Calculated properties

rhombohedral ordered Mg₀.₅Zn₀.₅Se [R3̄m, rhombohedral]
functional: GLLB-SC
remark: doubtful
hole mass (harmonic mean over directions): 0.583 m_e

cubic boron arsenide, -0.8% (111) biaxial strain
functional: PBEsol
hole mass (harmonic mean over directions): 0.232 m_e
shear modulus (Hill average): 131.8 GPa
Young's modulus (Hill average): 305.2 GPa
energy relative to the unstrained cell: 2.083 meV/atom
mean in-plane stress, positive in tension: -3.072 GPa
lab value: unstrained BAs (cubic, F-43m): Young's modulus 388 GPa (single crystal); unstrained BAs (zincblende, F-43m): shear modulus 128 GPa (single crystal, averaged)